formula & functional & remark & bond dissociation energy at 0 K [eV] \\
\hline
gas-phase dissociation SiMe3(iBu) → SiMe3 + iBu & CCSD(T)//ωB97X-D3(BJ) & not checked against measurements & 3.81 \\